Simulation summary

Y₃SnC [Pm3̄m, no. 221] by r²SCAN → K 87 GPa, modulus of elasticity in shear 68 GPa, E 161 GPa
chalcopyrite AgGaSe₂ [I4̄2d, no. 122] by r²SCAN → K 57 GPa, modulus of elasticity in shear 17 GPa, E 47 GPa; vs measured: bulk modulus 54.8 GPa (chalcopyrite)
Ti₄Tc [I4/m, no. 87] by r²SCAN → K 136 GPa, modulus of elasticity in shear 58 GPa, E 152 GPa
NbW₃ [Fm3̄m, no. 225] by r²SCAN → K 285 GPa, modulus of elasticity in shear 125 GPa, E 327 GPa
CsCd₄As₃ [P4/mmm, no. 123] by r²SCAN → K 30 GPa, modulus of elasticity in shear 16 GPa, E 41 GPa
TiBeC [P6̄m2, no. 187] by r²SCAN → K 232 GPa, modulus of elasticity in shear 219 GPa, E 500 GPa
ordered Ta₀.₅Nb₀.₅B₂ [P6/mmm, no. 191] by r²SCAN → K 306 GPa, modulus of elasticity in shear 208 GPa, E 509 GPa
Na₃TlF₆ [R3, no. 146] by r2SCAN+rVV10 → K 48 GPa, modulus of elasticity in shear 18 GPa, E 49 GPa